Crystal; Method; Ionisation potential of the most stable crystal face from one-shot GW [eV]; Electron affinity χ at the G_0W_0 level [eV]
(111) spinel Al2Se4Zn surface; band alignment in G0W0 (on r²SCAN's bands); 7.80; 4.76